Calculated properties

At the HSE06 ΔSCF on r²SCAN geometries level, the Si(As) defect in ZB gallium monoarsenide (charge -1, atom: Ga with 1 Si at 2.37 Å and 3 As at 2.47 Å, 2.4 Å from the defect) (remark: such values missed their lab check, which had only other elements; one k-point can split like atoms by about 0.3 eV) shows a binding-energy shift of the Ga 2p photoemission peak from its position in the defect-free material of -0.62 eV.
According to PBEsol on HSE06 geometries, the Cᵢ defect in diamond cubic elemental silicon [Fd3̄m] (charge -1, spin 1/2, about Cs symmetry, nucleus: Si with 4 Si at 2.33 to 2.36 Å, 5.49 Å from the atom with the most spin, mean of 2 alike) has a Voronoi spin population of the atom of 0.008 electrons.
At the DFT (r2SCAN) level, Al(Si)-Al(Si) in low quartz (silicon(IV) oxide) (charge -1, C1 symmetry, atom: the defect's Al, with 4 O as neighbours) shows a largest wavenumber from the one-atom partial Hessian (rest of the lattice frozen) of 591 cm^-1, a single-atom vibrational frequency along the axis of intermediate stiffness with all other atoms frozen of 574 cm^-1 and a single-atom vibrational frequency in the softest direction with all other atoms frozen of 463 cm^-1.
According to LAK on r²SCAN geometries, a Ga atom (with a share of the trapped electrons; neighbours O at 1.85, 1.88 and 1.90 Å; nearest metal In at 2.55 Å; 1.7 Å from the defect) at an O vacancy (charge 0; the missing O was bonded to 1 In, 1 Ga and 2 Zn; nearest metals Ga at 1.7 Å, In at 1.9 Å, Zn at 2.4 Å, Zn at 2.9 Å and Zn at 2.9 Å) in amorphous In-Ga-Zn oxide (In:Ga:Zn = 3:1:2) (remark: such values missed their lab check; a learned potential made the glass; includes a lasting rearrangement of the glass) has a C_Q(⁷¹Ga) of -16.6 MHz and an EFG tensor asymmetry of 0.66.